compound & system & theory & remark & magnitude of the vacuum potential step across the slab [eV] \\
\hline
a free-standing (211) film of 5 cation layers cut from antipolar orthorhombic (Pbca) Hf0.5Zr0.5O2 & indexed on a 10.0 × 5.2 × 5.1 Å cell, Hf and Zr in alternate planes, with 4 × (O replaced by NH) on each face per 90 Å² cell & PBEsol on r2SCAN+rVV10 geometries & not checked against measurements; sensitive to the arrangement of H & 0.04 \\
a free-standing (111) film of 5 cation layers cut from cubic (fluorite, Fm-3m) CeO2 & with 3 × (O replaced by NH) on each face per 51 Å² cell & PBEsol on r2SCAN+rVV10 geometries & not checked against measurements; sensitive to the arrangement of H & 0.00 \\
unsupported (100)-oriented slab of 6 cation layers from the P42/mnm body-centred tetragonal polymorph of AlN & indexing cell 5.3 × 5.3 × 3.1 Å, surface cell 2×1, H2O coverage per face: 3 per 33 Å² & r2SCAN on r2SCAN+rVV10 geometries & not checked against measurements; sensitive to the arrangement of H & 0.00 \\
unsupported (010) nanosheet comprising 6 cationic layers of antipolar Pbca-ZrO2 & reference cell for hkl: 10.1 × 5.3 × 5.1 Å, adsorbate loading per face: 2 HF per 51 Å² & r2SCAN on r2SCAN+rVV10 geometries & not checked against measurements; sensitive to the arrangement of H & 0.01 \\
a free-standing (100) film of 6 cation layers cut from β (C2/m) Ga2O3 & indexed on a 12.2 × 3.0 × 5.8 Å cell, 2×1 cell, with 5 H2O taken up on each face per 35 Å² cell & PBEsol on r2SCAN+rVV10 geometries & not checked against measurements; some molecules are loosely bound and turn easily; sensitive to the arrangement of H & 0.05 \\
unsupported (100)-oriented slab of 6 cation layers from the P42/mnm body-centred tetragonal polymorph of GaN & indexing cell 5.5 × 5.5 × 3.2 Å, surface cell 2×1, H2O coverage per face: 4 per 35 Å² & r2SCAN on r2SCAN+rVV10 geometries & not checked against measurements; sensitive to the arrangement of H & 0.00 \\
unsupported 6-cation-layer slab model of the rutile (P42/mnm) GeO2 (101) surface & 2 adsorbed NH3 per face in a 2×1 cell (46 Å²) & r2SCAN on r2SCAN+rVV10 geometries & not checked against measurements; sensitive to the arrangement of H & 0.00 \\